Relaxed structures from a DFT study of these cases:
- an O vacancy with 2 N in place of 2 O beside it near the interface of amorphous Al2O3 on amorphous InGaZn4O7
- an O vacancy near the interface of amorphous Al2O3 on amorphous InGaZn4O7

They can include metastable forms and reference structures, such as a clean host or a free molecule. Learned potentials proposed many of the starting structures, and made any amorphous part.

A periodic cell (Al52Ga11In11N2O152Zn44, charge +5, net moment 1 μB), relaxed in r2SCAN:
272
Lattice="11 0 0 0 11 0 0 0 25.5228" pbc="T T T"
O 2.278 0.347 0.129
Al 3.717 1.371 0.136
Zn 3.688 4.438 0.106
Zn 0.641 1.354 0.246
O 5.652 3.975 0.215
O 8.623 7.757 0.208
Al 10.781 4.607 0.403
Zn 2.327 6.991 0.398
Zn 10.583 7.943 0.444
Zn 5.157 8.67 0.401
Ga 6.727 0.515 0.536
O 7.048 9.736 0.618
In 7.601 5.809 0.695
O 3.277 8.854 0.814
Zn 8.688 2.348 1.438
O 3.047 5.621 1.487
O 6.073 7.213 1.462
O 4.018 1.909 1.793
O 10.478 1.577 1.862
O 7.812 4 2.125
O 0.915 7.636 2.101
O 6.936 1.378 2.152
O 10.908 4.502 2.2
In 7.79 8.456 2.151
In 5.774 3.199 2.3
Zn 4.529 6.523 2.401
Zn 1.401 5.74 2.607
Zn 2.409 8.896 2.636
O 8.771 6.635 2.652
Zn 10.728 10.909 2.801
O 9.566 9.373 3.009
Ga 3.067 0.945 3.078
O 1.692 10.667 3.094
Zn 0.356 2.802 3.194
O 4.933 4.867 3.356
Zn 10.495 7.649 3.501
In 8.964 4.832 3.698
O 3.821 7.883 3.655
O 6.981 9.582 3.713
Zn 6.355 0.578 3.825
O 4.436 10.948 3.824
O 2.163 2.394 3.901
O 5.47 2.441 4.445
Zn 5.257 8.968 4.429
O 1.964 5.455 4.49
In 3.454 3.861 4.61
Ga 8.698 9.978 4.651
O 10.308 0.158 4.826
O 10.206 3.354 4.764
O 0.954 8.338 4.84
Zn 5.738 5.785 4.873
O 9.945 6.314 5.143
Zn 2.639 7.281 5.101
Zn 1.095 10.291 5.136
O 7.553 5.024 5.331
O 7.69 0.407 5.404
O 6.347 7.406 5.631
Zn 4.356 0.614 5.66
In 0.38 4.847 5.787
Zn 9.391 1.565 5.873
O 8.912 8.646 5.916
Ga 8.125 6.865 5.99
O 2.49 0.289 6.146
O 4.637 4.64 6.104
In 6.434 3.265 6.161
O 4.975 9.754 6.215
In 10.785 7.96 6.58
Zn 1.412 1.708 6.673
O 1.792 3.591 6.736
O 3.288 7.687 6.891
Zn 6.626 10.698 6.889
O 5.428 1.404 7.131
O 8.154 2.432 7.13
Zn 5.325 8.121 7.246
Zn 2.866 9.619 7.322
O 0.853 9.489 7.415
O 10.697 1.499 7.505
O 0.537 6.182 7.51
O 8.61 6.826 7.851
Zn 4.583 5.017 7.989
O 6.176 3.953 8.253
Zn 2.316 6.78 8.267
O 6.631 9.435 8.373
Zn 9.68 2.838 8.475
O 5.519 6.678 8.523
Zn 0.029 10.833 8.474
Zn 4.122 1.149 8.558
Ga 1.884 3.767 8.586
Zn 6.842 2.168 8.672
Zn 7.214 5.565 8.778
Zn 10.175 5.712 8.935
O 3.776 10.262 8.941
O 2.613 2.172 9.115
O 8.722 4.405 9.239
O 3.048 5.07 9.175
In 8.179 8.38 9.315
O 0.302 3.953 9.478
O 9.498 10.024 9.547
O 2.238 7.658 9.935
O 5.622 1.262 9.958
O 8.485 1.907 10.011
Zn 5.57 10.146 9.986
O 1.063 10.952 10.149
Zn 5.308 7.26 10.325
O 10.277 6.997 10.425
Ga 8.463 0.199 10.621
O 7.367 6.853 10.582
In 2.72 9.559 10.652
Ga 8.273 3.583 10.865
In 1.965 1.649 11.025
Ga 0.968 7.152 11.125
O 7.23 9.949 11.077
Zn 3.347 4.98 11.187
O 4.662 8.835 11.243
Zn 10.768 9.97 11.199
Ga 5.338 2.288 11.442
O 6.524 3.726 11.415
Zn 0.229 4.284 11.456
O 3.681 3.097 11.863
O 9.383 4.642 11.866
O 4.751 6.113 11.865
Zn 8.924 6.676 11.852
O 3.07 0.182 11.973
O 0.94 8.75 12.05
O 1.595 5.623 12.058
O 9.474 0.055 12.191
O 0.447 2.481 12.194
Zn 6.426 5.45 12.333
Zn 7.643 9.618 12.925
O 5.497 1.177 12.953
Zn 4.729 7.838 12.968
Ga 9.935 1.603 13.095
O 8.242 2.398 13.194
O 9.009 8.206 13.246
Al 3.974 0.291 13.423
O 7.761 5.842 13.63
Zn 10.925 8.52 13.72
Zn 8.851 4.282 13.754
O 3.019 7.395 13.821
Zn 4.058 3.163 13.907
Al 1.92 6.003 13.945
O 6.432 8.255 14.118
Zn 1.198 2.705 14.193
Ga 6.833 1.729 14.329
O 2.482 4.265 14.312
O 0.292 6.691 14.263
O 4.248 9.745 14.289
O 0.081 1.091 14.385
O 10.48 3.81 14.499
Al 8.009 7.367 14.565
O 7.101 10.711 14.596
O 3.183 1.277 14.678
Al 2.845 8.741 14.938
O 1.268 9.556 14.869
N 5.391 2.639 15.298
Al 5.809 9.559 15.275
Al 0.311 10.876 15.585
O 8.081 1.694 15.824
O 9.239 7.516 15.926
O 9.655 10.172 15.926
O 1.947 6.121 15.995
O 6.802 6.488 16.037
Al 0.24 6.782 16.046
Al 4.242 1.307 16.134
O 4.338 5.113 16.136
Al 8.116 10.97 16.065
Al 10.557 3.899 16.197
Al 2.58 4.489 16.203
N 7.033 5.279 16.206
O 1.24 3.227 16.344
Al 5.636 3.987 16.497
O 5.179 10.86 16.514
O 3.334 8.293 16.579
O 6.76 8.971 16.751
O 9.009 3.671 17.034
O 10.563 5.49 17.005
Al 9.777 8.797 17.032
O 0.622 0.585 17.101
O 0.454 8.24 17.116
Al 3.561 6.395 17.417
Al 8.016 2.245 17.523
O 3.25 1.539 17.637
Al 1.499 1.952 17.571
O 7.664 0.251 17.818
O 6.378 3.064 17.945
Al 9.035 5.269 17.865
Al 6.555 7.561 17.938
Al 2.07 8.633 17.855
O 2.935 4.668 17.964
Al 6.078 10.344 18.02
O 5.154 6.502 18.349
O 7.891 6.474 18.466
O 2.55 7.181 18.677
O 9.45 9.418 18.671
O 2.367 10.107 18.758
O 9.189 1.881 18.856
O 1.067 2.887 18.99
O 5.916 8.883 19.058
Al 3.44 0.5 19.166
Al 9.135 0.145 19.302
O 5.21 0.352 19.285
Al 10.342 3.056 19.524
O 9.32 4.533 19.468
Al 5.796 3.225 19.644
Al 2.539 4.199 19.587
O 3.998 3.089 20.033
O 6.504 4.79 20.137
Al 5.23 6.008 20.089
O 0.799 8.451 20.123
Al 10.058 8.551 20.103
O 10.773 0.253 20.241
O 1.152 5.262 20.164
Al 8.192 5.633 20.33
Al 2.067 6.967 20.376
Al 1.304 10.187 20.364
O 9.259 7.09 20.476
O 3.622 5.587 20.626
Al 5.046 8.717 20.617
O 7.873 10.924 20.559
O 2.541 0.49 20.733
Al 6.215 0.454 20.91
O 6.055 2.199 21.046
O 3.329 8.4 21.015
O 10.715 2.922 21.227
O 5.907 7.24 21.164
Al 0.682 4.366 21.591
O 5.373 10.07 21.637
O 9.593 9.243 21.673
Al 4.389 2.696 21.823
Al 10.959 1.237 21.868
O 2.328 3.777 22.091
O 8.469 5.609 22.134
O 1.91 6.654 22.177
Al 9.098 7.36 22.244
O 0.93 10.292 22.323
Al 8.458 10.51 22.264
Al 2.509 0.378 22.56
O 9.363 1.094 22.599
Al 3.384 5.36 22.562
O 4.129 1.188 22.7
O 4.835 4.133 22.801
Al 3.048 8.097 22.794
O 6.909 0.409 22.953
O 7.684 8.005 23.015
O 1.28 1.637 23.082
O 10.866 4.884 23.059
Al 6.048 7.266 23.109
O 4.295 6.867 23.155
O 10.529 7.567 23.294
O 7.661 3.407 23.427
Al 9.052 4.615 23.433
Al 10.673 9.39 23.411
Al 5.157 10.628 23.398
O 3.297 9.92 23.488
Al 8.02 1.69 23.589
Al 0.892 6.405 23.708
Al 1.821 3.272 23.875
O 9.005 9.971 23.94
Al 6.139 4.253 24.017
O 2.397 5.118 24.139
O 5.802 8.924 24.099
O 6.615 5.926 24.22
O 2.015 7.917 24.255
Al 7.762 8.902 24.6
O 3.227 2.765 24.8
O 5.131 0.454 25.105
O 0.375 9.609 25.098
Al 2.198 9.627 25.062
O 0.55 3.2 25.185
O 9.154 4.729 25.213
O 8.095 1.489 25.312
O 0.422 6.183 25.465

A periodic cell (Al52Ga11In11N2O152Zn44, charge +6), relaxed in r2SCAN:
272
Lattice="11 0 0 0 11 0 0 0 25.5228" pbc="T T T"
O 2.278 0.323 0.092
Al 3.721 1.352 0.134
O 5.679 3.931 0.232
Zn 3.723 4.344 0.201
Zn 2.415 6.865 0.222
O 8.696 7.784 0.195
Zn 0.675 1.364 0.311
Al 10.78 4.624 0.416
Zn 5.195 8.64 0.356
Zn 10.632 7.923 0.53
Ga 6.744 0.503 0.56
O 7.095 9.729 0.558
In 7.663 5.827 0.711
O 3.274 8.745 0.725
O 6.087 7.214 1.413
Zn 8.71 2.313 1.452
O 3.07 5.614 1.481
O 4.032 1.903 1.783
O 10.495 1.566 1.878
O 7.859 3.972 2.105
O 0.895 7.628 2.132
In 7.801 8.458 2.136
O 6.97 1.346 2.17
O 10.922 4.516 2.204
In 5.829 3.186 2.322
Zn 4.555 6.537 2.388
Zn 1.429 5.754 2.591
O 8.73 6.598 2.603
Zn 2.426 8.857 2.578
Zn 10.721 10.891 2.797
O 9.58 9.345 3.004
O 1.725 10.653 3.015
Ga 3.103 0.942 3.084
Zn 0.379 2.808 3.201
O 4.963 4.878 3.322
Zn 10.512 7.653 3.546
O 3.836 7.901 3.623
In 8.979 4.822 3.693
O 6.99 9.558 3.683
Zn 6.361 0.587 3.874
O 2.182 2.374 3.913
O 4.444 10.962 3.862
O 5.516 2.484 4.418
Zn 5.282 8.966 4.446
O 1.996 5.441 4.471
In 3.501 3.847 4.582
Ga 8.692 9.973 4.643
O 10.339 0.141 4.813
O 10.227 3.356 4.753
Zn 5.781 5.763 4.845
O 0.986 8.363 4.878
Zn 1.148 10.304 4.998
O 9.973 6.334 5.101
Zn 2.668 7.271 5.072
O 7.594 5.018 5.341
O 7.692 0.373 5.409
O 6.373 7.388 5.603
Zn 4.323 0.512 5.729
In 0.403 4.845 5.754
Zn 9.39 1.547 5.864
O 8.939 8.644 5.915
Ga 8.146 6.873 5.966
O 4.655 4.65 6.084
O 2.433 0.195 6.18
In 6.452 3.25 6.172
O 5.018 9.717 6.252
Zn 1.368 1.661 6.629
In 10.812 7.982 6.589
O 1.759 3.54 6.723
O 3.274 7.649 6.865
Zn 6.66 10.66 6.915
O 5.437 1.393 7.12
O 8.17 2.427 7.137
Zn 5.317 8.051 7.208
Zn 2.851 9.559 7.355
O 10.71 1.413 7.55
O 0.517 6.141 7.5
O 0.88 9.276 7.733
O 8.59 6.831 7.848
Zn 4.572 5.024 7.963
Zn 2.278 6.802 8.237
O 6.14 3.93 8.269
Zn 9.67 2.784 8.446
Zn 4.159 1.142 8.549
O 6.73 9.523 8.494
Zn 0.003 10.763 8.52
Zn 6.842 2.137 8.649
Ga 1.86 3.744 8.555
O 5.519 6.683 8.567
Zn 7.19 5.554 8.667
Zn 10.161 5.688 8.876
O 3.806 10.266 8.949
O 2.694 2.212 9.13
O 3.008 5.077 9.122
O 8.721 4.426 9.175
In 8.231 8.365 9.329
O 0.303 3.876 9.512
O 9.504 10.02 9.719
O 2.329 7.645 9.95
O 5.627 1.28 10.001
O 8.497 1.922 10.035
Zn 5.63 10.182 10.036
O 1.079 10.953 10.192
Zn 5.226 7.353 10.295
O 10.224 6.99 10.379
In 2.734 9.589 10.623
Ga 8.466 0.242 10.733
O 7.356 6.911 10.697
Ga 8.266 3.631 10.767
In 1.988 1.665 10.968
Ga 0.927 7.198 10.982
Zn 3.38 5.005 11.056
O 4.656 8.896 11.305
O 7.192 10.092 11.296
Zn 10.803 10.084 11.346
O 6.556 3.774 11.428
Ga 5.375 2.336 11.452
Zn 0.224 4.216 11.46
O 3.737 3.184 11.896
O 9.376 4.613 11.868
O 1.555 5.66 11.946
O 4.676 6.173 11.875
Zn 8.951 6.666 11.868
O 3.036 0.202 12.013
Zn 6.445 5.601 12.107
O 0.897 8.693 12.065
O 9.517 0.189 12.301
O 0.612 2.471 12.315
Zn 4.731 7.875 12.992
Zn 7.757 9.637 13.039
O 5.428 1.291 13.053
Ga 9.92 1.762 13.258
O 8.088 2.349 13.286
Al 3.993 0.271 13.418
O 9.067 8.135 13.435
O 7.681 5.857 13.618
Zn 8.582 4.222 13.669
Al 1.984 6.008 13.663
Zn 10.985 8.356 13.741
Zn 4.15 3.335 13.855
O 3.036 7.389 13.919
Zn 1.552 2.22 14.079
O 6.486 8.309 14.201
O 10.219 3.506 14.294
O 2.502 4.402 14.288
O 4.258 9.743 14.338
Ga 6.714 1.827 14.44
O 0.049 1.008 14.473
O 0.473 6.552 14.455
Al 7.953 7.298 14.633
O 3.127 1.19 14.699
O 7.099 10.842 14.718
O 1.21 9.451 14.886
Al 2.832 8.764 14.999
Al 5.837 9.61 15.324
N 5.229 2.753 15.447
Al 0.229 10.723 15.58
Al 10.882 3.845 15.767
O 6.679 6.213 15.891
O 9.552 10.057 15.895
O 8.133 1.918 15.978
Al 8.197 0.15 16.076
O 1.391 3.062 16.118
Al 2.719 4.497 16.102
O 4.285 5.436 16.09
Al 4.177 1.304 16.165
Al 0.418 6.642 16.212
O 9.063 7.283 16.227
N 6.754 5.099 16.37
O 5.164 10.898 16.531
O 7.925 4.614 16.565
O 1.933 5.937 16.626
O 10.468 5.187 16.735
O 3.164 8.352 16.67
O 6.651 8.926 16.814
Al 5.149 4.025 16.86
O 0.511 0.392 17.126
Al 9.673 8.757 17.083
O 0.329 8.115 17.215
Al 3.558 6.672 17.29
Al 1.461 1.756 17.404
O 3.167 1.369 17.635
Al 8.999 5.775 17.553
Al 7.722 2.173 17.675
O 3.466 3.935 17.702
O 7.597 0.305 17.805
O 6.22 3.031 18.098
Al 6.444 7.693 18.082
Al 6.006 10.408 18.055
Al 1.854 8.622 18.215
O 5.139 6.511 18.373
O 7.806 6.667 18.51
O 9.169 2.047 18.729
O 1.03 2.831 18.708
O 9.364 9.525 18.652
O 2.649 7.155 18.768
O 2.467 10.131 18.878
O 9.335 4.693 19.027
O 5.784 8.98 19.119
Al 2.548 3.791 19.226
Al 9.166 0.269 19.312
Al 3.462 0.547 19.253
O 5.239 0.465 19.319
Al 10.381 3.26 19.337
Al 5.737 3.232 19.813
O 0.754 8.68 19.811
O 1.484 5.026 19.917
Al 10.043 8.616 20.027
O 3.93 2.991 20.079
O 6.592 4.788 20.121
Al 5.368 6.04 20.134
Al 8.292 5.636 20.193
O 10.755 0.425 20.265
Al 2.43 6.646 20.416
O 9.4 7.072 20.383
Al 1.274 10.304 20.405
O 7.881 0.057 20.535
Al 4.999 8.739 20.687
O 2.499 0.614 20.779
O 3.859 5.587 20.797
Al 6.212 0.513 20.987
O 10.802 3.152 21.032
O 3.308 8.28 21.098
O 5.975 2.236 21.202
O 5.976 7.321 21.182
Al 0.938 4.519 21.557
O 9.574 9.271 21.581
O 5.291 10.136 21.642
Al 10.891 1.525 21.788
Al 4.2 2.722 21.954
O 8.576 5.573 22.008
O 1.752 6.249 22.038
O 2.461 3.677 22.191
Al 9.127 7.35 22.16
Al 8.53 10.59 22.226
O 1.022 10.155 22.289
O 9.34 1.232 22.538
Al 2.438 0.387 22.606
Al 3.483 5.317 22.675
O 4.056 1.179 22.8
O 6.928 0.408 22.929
O 4.872 4.114 22.892
Al 3.184 8.208 22.875
O 7.757 7.966 23.029
O 1.174 1.65 23.052
O 10.937 4.757 23.059
Al 6.102 7.274 23.139
O 4.316 6.88 23.2
O 10.553 7.536 23.183
O 7.691 3.438 23.42
Al 9.101 4.615 23.39
Al 10.743 9.342 23.387
Al 5.153 10.655 23.431
O 3.322 9.92 23.539
Al 8.001 1.724 23.594
Al 0.866 6.361 23.667
Al 1.766 3.292 23.921
O 9.086 10.005 23.865
O 5.818 8.934 24.043
Al 6.188 4.248 24.065
O 1.984 7.859 24.091
O 2.434 5.135 24.191
O 6.657 5.925 24.22
Al 7.867 8.919 24.578
O 3.172 2.746 24.83
O 5.149 0.443 25.125
O 0.402 9.536 25.081
Al 2.193 9.598 25.068
O 0.54 3.197 25.239
O 9.182 4.772 25.17
O 8.093 1.486 25.303
O 0.445 6.188 25.438

A periodic cell (Al52Ga11In11N2O152Zn44, charge +6), relaxed in r2SCAN:
272
Lattice="11 0 0 0 11 0 0 0 25.5228" pbc="T T T"
O 2.276 0.343 0.143
Al 3.712 1.369 0.145
Zn 3.697 4.412 0.149
Zn 0.639 1.356 0.245
O 5.651 3.958 0.232
O 8.632 7.77 0.222
Zn 2.386 6.93 0.307
Al 10.789 4.62 0.434
Zn 5.151 8.677 0.403
Ga 6.719 0.516 0.546
Zn 10.592 7.947 0.506
O 7.041 9.736 0.616
In 7.605 5.822 0.722
O 3.262 8.824 0.795
Zn 8.676 2.352 1.437
O 3.04 5.626 1.499
O 6.055 7.226 1.47
O 4.001 1.921 1.802
O 10.471 1.587 1.858
O 7.812 3.996 2.134
O 6.926 1.369 2.16
O 10.908 4.514 2.229
O 0.864 7.65 2.16
In 7.772 8.462 2.157
In 5.781 3.205 2.313
Zn 4.516 6.538 2.414
Zn 1.394 5.773 2.612
Zn 2.396 8.882 2.598
O 8.721 6.628 2.656
Zn 10.678 10.905 2.754
O 9.546 9.365 3.018
O 1.672 10.667 3.044
Ga 3.049 0.955 3.071
Zn 0.34 2.803 3.203
O 4.914 4.877 3.358
Zn 10.468 7.65 3.564
In 8.952 4.833 3.709
O 3.793 7.901 3.661
O 6.955 9.603 3.709
Zn 6.316 0.605 3.85
O 2.141 2.372 3.947
O 4.396 10.976 3.866
O 5.505 2.47 4.418
Zn 5.25 8.96 4.428
O 1.959 5.467 4.498
In 3.441 3.866 4.609
Ga 8.673 9.986 4.649
O 10.291 0.165 4.803
O 10.194 3.349 4.779
Zn 5.728 5.785 4.871
O 0.927 8.364 4.933
Zn 1.092 10.305 4.995
O 9.934 6.325 5.141
Zn 2.619 7.299 5.114
O 7.543 5.034 5.339
O 7.674 0.418 5.402
O 6.324 7.404 5.644
Zn 4.257 0.541 5.721
In 0.373 4.849 5.781
Zn 9.365 1.563 5.864
O 8.887 8.654 5.913
Ga 8.105 6.865 5.999
O 4.63 4.635 6.103
O 2.38 0.184 6.186
In 6.424 3.27 6.16
O 4.979 9.743 6.207
Zn 1.36 1.696 6.596
In 10.733 7.978 6.647
O 1.779 3.558 6.721
O 3.276 7.671 6.911
Zn 6.603 10.723 6.881
O 5.373 1.414 7.107
O 8.136 2.424 7.131
Zn 5.295 8.129 7.248
Zn 2.769 9.567 7.384
O 10.676 1.429 7.492
O 0.51 6.15 7.505
O 0.852 9.238 7.791
O 8.591 6.843 7.859
Zn 4.575 5.036 7.979
O 6.174 3.978 8.256
Zn 2.23 6.774 8.255
O 6.573 9.483 8.379
Zn 9.695 2.799 8.466
Zn 0.021 10.8 8.488
Zn 4.124 1.143 8.577
Ga 1.893 3.729 8.571
O 5.488 6.717 8.571
Zn 6.831 2.183 8.67
Zn 7.195 5.575 8.831
Zn 10.168 5.679 8.926
O 3.746 10.26 8.946
O 2.639 2.168 9.158
O 8.727 4.381 9.212
O 3.038 5.05 9.169
In 8.047 8.378 9.326
O 0.306 3.884 9.46
O 9.466 9.958 9.556
O 5.635 1.261 9.963
O 8.486 1.878 9.984
O 2.522 7.585 9.984
Zn 5.547 10.151 10.024
Zn 4.643 7.295 10.177
O 1.006 10.986 10.197
O 10.503 6.844 10.456
Ga 8.449 0.174 10.588
O 7.542 6.752 10.557
In 2.67 9.633 10.665
Ga 8.285 3.55 10.837
In 1.953 1.668 11.053
Ga 1.168 7.095 11.137
O 7.219 9.931 11.09
Zn 3.409 4.883 11.201
Zn 10.722 9.892 11.178
O 4.616 8.9 11.275
O 6.543 3.748 11.387
Zn 0.263 4.294 11.418
Ga 5.38 2.292 11.455
O 4.739 6.15 11.792
Zn 9.112 6.644 11.812
O 3.711 3.061 11.898
O 9.423 4.528 11.86
O 3.068 0.214 11.996
Zn 6.543 5.663 11.97
O 1.022 8.738 11.971
O 1.69 5.564 12.091
O 9.458 0.054 12.174
O 0.45 2.501 12.224
Zn 4.807 7.847 12.948
Zn 7.75 9.709 12.938
O 5.524 1.162 12.96
Ga 9.924 1.605 13.07
O 8.221 2.381 13.211
O 9.153 8.316 13.179
Al 4.006 0.255 13.426
O 7.896 5.975 13.386
Zn 8.752 4.287 13.732
Zn 0.053 8.545 13.688
O 3.088 7.383 13.828
Zn 4.032 3.082 13.928
Al 1.991 5.992 13.958
O 6.536 8.241 14.134
Zn 1.113 2.781 14.194
O 0.366 6.708 14.247
Ga 6.823 1.724 14.348
O 4.323 9.71 14.288
O 0.046 1.126 14.4
O 2.501 4.239 14.354
Al 8.163 7.423 14.426
O 10.412 3.886 14.514
O 7.147 10.723 14.648
O 3.193 1.204 14.694
O 1.337 9.581 14.842
Al 2.907 8.733 14.942
N 5.362 2.578 15.333
Al 5.872 9.523 15.299
N 7.103 4.934 15.639
Al 0.354 10.888 15.562
O 8.112 1.771 15.847
O 7.056 6.102 15.805
O 9.288 7.521 15.864
O 9.69 10.188 15.912
O 1.99 6.124 16.001
Al 0.284 6.795 16.03
Al 8.195 0.054 16.07
Al 4.229 1.241 16.151
Al 10.512 3.955 16.204
Al 2.583 4.48 16.222
O 4.384 5.125 16.164
O 1.19 3.251 16.361
Al 5.596 3.923 16.522
O 5.191 10.817 16.532
O 3.348 8.287 16.596
O 6.71 8.858 16.777
O 8.892 3.848 17.012
Al 9.788 8.803 17.004
O 0.648 0.573 17.091
O 10.629 5.523 17.051
O 0.471 8.257 17.092
Al 3.568 6.407 17.425
Al 8.012 2.343 17.525
O 3.245 1.533 17.644
Al 1.495 1.957 17.564
O 7.677 0.232 17.804
Al 2.075 8.635 17.858
O 6.369 3.096 17.974
O 2.953 4.66 17.968
Al 9.131 5.355 17.955
Al 6.538 7.598 18.043
Al 6.083 10.346 18.037
O 7.883 6.49 18.323
O 5.153 6.517 18.384
O 9.442 9.408 18.646
O 2.534 7.173 18.683
O 9.221 1.912 18.787
O 2.36 10.1 18.775
O 1.086 2.879 19
O 5.928 8.917 19.123
Al 3.428 0.501 19.184
Al 9.123 0.156 19.27
O 5.205 0.376 19.288
O 9.343 4.525 19.51
Al 10.376 3.033 19.553
Al 2.537 4.195 19.59
Al 5.777 3.23 19.675
O 3.987 3.094 20.05
Al 5.22 6.012 20.123
O 0.761 8.44 20.133
Al 10.015 8.53 20.084
O 10.747 0.265 20.225
O 6.512 4.8 20.159
O 1.146 5.244 20.176
Al 8.192 5.553 20.427
Al 2.053 6.963 20.384
O 9.166 7.077 20.448
Al 1.269 10.187 20.358
O 7.866 10.967 20.541
O 3.614 5.585 20.642
O 2.513 0.488 20.745
Al 5.027 8.724 20.655
Al 6.204 0.471 20.921
O 3.307 8.398 21.023
O 6.041 2.215 21.074
O 10.735 2.906 21.249
O 5.887 7.245 21.195
Al 0.698 4.353 21.617
O 9.539 9.225 21.645
O 5.35 10.092 21.647
Al 10.96 1.211 21.894
Al 4.36 2.713 21.853
O 2.343 3.771 22.125
O 8.491 5.604 22.185
O 1.897 6.639 22.184
Al 9.07 7.379 22.241
Al 8.45 10.525 22.248
O 0.872 10.324 22.325
Al 2.494 0.387 22.572
O 9.352 1.101 22.599
Al 3.379 5.367 22.59
O 4.112 1.196 22.714
O 4.838 4.15 22.818
Al 3.027 8.103 22.799
O 6.9 0.415 22.947
O 7.667 7.991 23.042
O 1.272 1.642 23.117
O 10.877 4.87 23.083
Al 6.027 7.272 23.146
O 4.274 6.88 23.181
O 10.512 7.573 23.273
O 7.665 3.412 23.449
Al 10.659 9.389 23.436
Al 5.144 10.637 23.407
Al 9.069 4.603 23.481
O 3.267 9.925 23.487
Al 8.011 1.689 23.596
Al 0.86 6.415 23.709
Al 1.817 3.28 23.906
O 8.995 9.973 23.925
Al 6.139 4.255 24.041
O 5.782 8.937 24.101
O 2.402 5.134 24.171
O 1.977 7.932 24.24
O 6.597 5.931 24.253
Al 7.765 8.906 24.61
O 3.228 2.766 24.811
O 5.124 0.454 25.113
O 0.358 9.615 25.119
Al 2.18 9.628 25.069
O 0.556 3.214 25.218
O 9.16 4.731 25.249
O 8.091 1.48 25.316
O 0.423 6.198 25.479
